compound	space group	functional	result
YRhNi2	#12	GAM	DOS within ~0.4 eV of EF 1.136 states/eV per atom; spin polarization ratio near the Fermi energy -49.54 %; maximum site-projected spin moment 0.470 Bohr magnetons
CaCuZn2Sn	#42	DFT-PBEsol	DOS within ~0.4 eV of EF 0.441 states/eV per atom; highest zone-center phonon frequency of the computed cell 215.1 1/cm